First-principles data

compound  symmetry  system  functional  remark  result  experimental value
tetragonal Sc2GaBAl4N8  I-4m2  -  HSE  doubtful: it includes the strain energy of another functional's geometry  energy of mixing from ScGaAl2N4 and ScBAl2N4 in the P-42m structure 37.43 meV/atom  -
FeGa2S4  -  Sb substituting for Fe in a sheet, 1 in 4  vdW-DF-cx  -  density of states within about 0.4 eV of the Fermi level 0.382 states/eV per atom; spin polarisation near the Fermi level -68.06 %; net spin moment of the cell 10.99 μB; largest spin moment on one atom 3.099 μB  -
PtCuSn2  -  (10-10) film, about 11 Å thick, with Pb for the outermost Sn  GGA-PBE  -  calculated band gap 0.00 eV  -
tetragonal Bi2OSe2(1 0 0) slab  P4/nmm  film thickness 8.1 Å  GGA-PBEsol  -  electron affinity 4.49 eV  -
orthorhombic Na2LiTe3(1 0 0) slab  Cmcm  film thickness 21.1 Å  GGA-PBEsol  -  mean distance to the nearest neighbour 3.026 Å; distance between the film's outermost nuclei 18.37 Å; shortest distance between two atoms 2.964 Å  -
trigonal Cd3S2Te  P3m1  neutral interstitial oxygen (O_i), 24-atom supercell, -3% in-plane biaxial strain, (0001)-oriented in the ordered crystal's frame, pure-element reservoirs  LDA  -  formation energy 0.72 eV  -
orthorhombic Hf3ZrO8  Pmm2  neutral hafnium vacancy (V_Hf) (site 1 of 2), supercell of 24 atoms  HSE  -  calculated widest gap near the Fermi level 3.044 eV; calculated gap between filled and empty levels 2.029 eV; net spin moment of the cell 4 μB; largest spin moment on one atom 0.788 μB  -
trigonal FeCo2(0001) slab  P-3m1  film thickness 12.1 Å  PBE+D2  -  work function 5.06 eV  -
tetragonal WSi2  I4/mmm  Mo substituting for W, under -2.4% of biaxial strain in the (001) plane, 1 in 9  GGA-PBEsol  -  density of states within about 0.4 eV of the Fermi level 0.148 states/eV per atom  -
hcp Al  P63/mmc  (10-11) surface, 10.9 Å film  GGA-PBEsol  -  work function 4.15 eV  Al (phase not stated): work function = 4.25 eV (in vacuum)
cubic ZrN(0 0 1) slab  -  film thickness 11.4 Å  r²SCAN  -  density of states within about 0.2 eV of the Fermi level 0.339 states/eV per atom  -
rhombohedral Cd5S3SeTe(11-20) slab  R3m  film thickness 6.4 Å  GGA-PBEsol  -  surface energy 0.36 J/m2  -
Rh2O3  R-3c  -  WC  -  formation energy -0.81 eV/atom  Rh2O3 (phase not stated): formation enthalpy = -91.5 kcal/mol (298 K)
monoclinic NaSbO2(0 0 1) slab  C2/c  film thickness 10.9 Å  LDA  -  ionization energy 5.04 eV  -
monoclinic CuCrBr4  P2/m  -  r²SCAN  -  density of states within about 0.4 eV of the Fermi level 0.585 states/eV per atom; spin polarisation near the Fermi level 78.92 %; largest spin moment on one atom 3.061 μB  -
monoclinic Cr2F5  C2/c  molybdenum incorporated on the chromium sublattice (Mo_Cr) (6-fold site), 1 in every 8 substituted  LDA  -  lattice constant a 7.726 Å; lattice constant b 7.268 Å; lattice constant c 7.013 Å; mean distance from the doped site to its 6 nearest neighbours 2.001 Å; change in volume per atom 2.712 %  -